DFT results

We ran DFT-LDA on the neutral H interstitial in K2NaCoN6O12 (Fm-3) (supercell size: 44 atoms, reference: pure elements) (remark: doubtful: it includes the strain energy of another functional's geometry) and found that its formation enthalpy is 0.3 eV.

We ran MACE-MPA-0 (machine-learned potential) on a neutral S vacancy (site 2 of 2) in Y8SiSe3S4 (R-3m) (supercell size: 32 atoms, reference: pure elements) and found that its formation enthalpy is 4.2 eV.

We ran TM on a neutral Ag vacancy in Ag4BiSb (silver bismuth antimonide) (F-43m) (supercell size: 24 atoms, reference: pure elements) (remark: doubtful: it includes the strain energy of another functional's geometry) and found that its formation enthalpy is 1.0 eV.

When a neutral V vacancy in TaVB3 (Cmcm) (50-atom cell, from the pure elements) is calculated with PET-MAD-S 1.6 (machine-learned potential), the formation enthalpy is 4.1 eV.

When the neutral Nb self-interstitial in Ba2BiNbO6 (barium bismuth niobium oxide) (R3) (supercell size: 30 atoms, reference: pure elements) is calculated with optB88-vdW (remark: doubtful: it includes the strain energy of another functional's geometry), the formation enthalpy is 1.0 eV.

We ran r2SCAN meta-GGA on a neutral Ge vacancy (site 9 of 10) in SnGe10Si (P3m1) (supercell size: 48 atoms, reference: pure elements) (remark: doubtful) and found that its formation enthalpy is 2.3 eV.

When a neutral Na vacancy (site 1 of 2) in Na2ScSbTe4 (P2/m) (supercell size: 32 atoms, reference: pure elements) is calculated with r2SCAN meta-GGA, the formation enthalpy is 2.2 eV.

When a neutral Al vacancy (8-fold site) in Ni2AgAl3 (P4/mmm) (24-atom cell, from the pure elements) is calculated with MACE-MPA-0 (machine-learned potential), the formation enthalpy is 2.4 eV.

We ran PET-OMat-S (machine-learned potential) on a neutral P vacancy (site 1 of 2) in TaWMo4P6 (tantalum tungsten molybdenum phosphide) (P1) (supercell size: 36 atoms, reference: pure elements) and found that its formation enthalpy is 3.0 eV.

We ran r2SCAN meta-GGA on a neutral Ba vacancy in Ba2RuAlO6 (Fm-3m) (30-atom cell, from the pure elements) (remark: not the ground state; doubtful: two programs disagree under PBEsol) and found that its formation enthalpy is 8.7 eV.

We ran LAK on a neutral Li interstitial in Sr2MgS3 (P-3m1) (24-atom cell, from the pure elements) (remark: doubtful: it includes the strain energy of another functional's geometry) and found that its formation enthalpy is 2.0 eV.

When a neutral Ti vacancy (next to 3 S and 3 Se) in TiSnS3Se (P3m1) (supercell size: 36 atoms, reference: pure elements) is calculated with DFT-LDA (remark: doubtful: it includes the strain energy of another functional's geometry), the formation enthalpy is 5.2 eV.